Within r²SCAN+rVV10, (1-ethyl-1,4-cyclohexadiene)(ethylbenzene)ruthenium adsorbed on a full inhibitor layer of ethanol (bound by EtOH → C2H5O* + ½ H2; 5.7 per nm²), less one molecule per cell, on clean Ru(0001) (simulation cell cross-section 1.57 nm²) (remark: not checked against measurements; the inhibitors move aside, over an unknown barrier) is found to have a molecular adsorption energy (negative if bound) of -0.66 eV.
Within r²SCAN, gallium(III) arsenide [F-43m] (sheared along [11-2] on the (111) plane with hydrostatic pressure held at 4 GPa, remaining stresses relaxed, stress and strain referenced to the hydrostatically compressed crystal) (remark: on a k-mesh that may miss the band edges) is found to have a calculated band-gap energy under 38.5% shear deformation of 0.00 eV.